crystal  space group  system  method  remark  result  experimental value
Ag4Sn  I4/m  -  PET-MAD-S 1.6 (machine-learned potential)  -  polycrystalline shear modulus in the Voigt-Reuss-Hill approximation 15.10 GPa; E_Hill 42.49 GPa; C11 94.60 GPa; C12 66.53 GPa; C13 68.27 GPa; C33 89.72 GPa  -
cubic calcium fluoride hydride  No. 216  -  TM  -  absorption edge at α = 10 μm⁻¹ 5.015 eV; R(589 nm) 7.298 %; index of refraction at 589 nm 1.740; 589 nm extinction coefficient 0.000; index of refraction at 193 nm 1.795; 193 nm extinction coefficient 0.144  -
rhombohedral SrIn₂SnO₆  No. 146  Ga substitutional on Sn (Ga_Sn), sublattice concentration 1/4  PBEsol+D3(BJ)  -  net spin magnetization integrated over the cell 0.999 Bohr magnetons; largest on-site spin moment 0.160 Bohr magnetons  -
orthorhombic RuPd₅GeSi₂  No. 38  (110)-oriented surface, slab thickness = 6.9 Å  rev-vdW-DF2  -  work function 4.70 eV  -
In2Al5As4Sb3  Cm  neutral As vacancy (site 4 of 4), 42-atom cell, from the pure elements  r2SCAN  doubtful  formation enthalpy 4.17 eV  -
rhombohedral Si₄C₃Sn  No. 160  -  r2SCAN  -  formation energy from the elements 0.31 eV per atom  -
cubic YRhPdZn  No. 216  -  PBEsol  -  formation energy from the elements -0.65 eV per atom  -
tetragonal Ru₂Al₃  No. 139  Bi substitutional on Ru (Bi_Ru), sublattice concentration 1/10  PET-OMAD-S (machine-learned potential)  -  ΔE_sub 3.77 eV  -
monoclinic Zr₅P₂Se₄  No. 12  -  MS-B86bl  -  DOS within ~0.4 eV of EF 0.325 states/eV per atom  -
CoNi2Al4  R-3m  (0001) surface, 12.9 Å film  HSE06  -  computed band-gap energy 0.00 eV  -
alpha-NbO2  I41/a  neutral O vacancy (site 4 of 4), 48-atom cell  r²SCAN+D3(BJ)-ATM  -  computed maximum gap around the Fermi energy 0.513 eV; computed gap between the highest occupied and lowest unoccupied levels 0.513 eV  undoped NbO2 (I41/a): band gap = 0.88 eV
Sc3MnS6  R3  La substituting for Sc (site 1 of 3), 1 in 9  r2SCAN  -  DOS within ~0.4 eV of EF 0.252 states/eV per atom; DOS spin polarization near EF 99.01 %; net spin magnetization integrated over the cell 12 Bohr magnetons; largest on-site spin moment 4.188 Bohr magnetons  -
TaRh3  P63/mmc  (0001) surface, 4.4 Å film  PBEsol  -  surface energy 2.56 J/m2  -
Ni3Ti-type TiPt₃  -  Mo substitutional on Ti (Mo_Ti) (site 1 of 2), sublattice concentration 1/8  WC  doubtful: it includes the strain energy of another functional's geometry  ΔE_sub 2.69 eV  -
triclinic Sn₂Si₅  No. 1  -  HSE06  -  DOS within ~0.4 eV of EF 0.041 states/eV per atom  -
elemental tin  -  thin film exposing the (110) face, ≈8 Å thick, Sn → Si substitution at the outermost Sn sites  BLYP  -  work function 3.71 eV  -
monoclinic Sr₂AuCu  No. 11  La substitutional on Sr (La_Sr) (next to 3 Au and 4 Cu), sublattice concentration 1/16  BEEF-vdW  -  DOS within ~0.4 eV of EF 0.574 states/eV per atom  -
trigonal SrAlSi₂  No. 164  neutral Sr vacancy (V_Sr), simulation box of 32 atoms  r2SCAN  -  mean radial shift ⟨Δr⟩ of the defect's first neighbours (negative if inward) -0.002 angstrom; maximum displacement of a host atom from its unrelaxed position 0.069 angstrom  -
trigonal Sn₄S₅Te₃  No. 156  neutral Sn vacancy (V_Sn) (site 1 of 4), simulation box of 36 atoms  r²SCAN+D3(BJ)  -  DOS within ~0.4 eV of EF 0.282 states/eV per atom  -
tetragonal Na₂ZnSnS₄  No. 121  -  HSE06  -  mh* (harmonic average over directions) 1.597 m_0  -
monoclinic KZrSe₂F  No. 11  -  PBEsol  -  Debye characteristic temperature from elastic data 210.0 K  -
Zr5Pb3Sb  P63/mcm  Al substituting for Pb, 1 in 12  PET-OMat-S (machine-learned potential)  -  ΔE_sub -0.11 eV  -
tetragonal Pt₄AgZn₅  No. 123  -  PBEsol  -  DOS within ~0.4 eV of EF 0.242 states/eV per atom  -
Mg2Cd3STe4  Cm  Al substituting for Cd (site 1 of 3), 1 in 9  HSE06  -  computed maximum gap around the Fermi energy 1.940 eV; computed gap between the highest occupied and lowest unoccupied levels 0.000 eV  -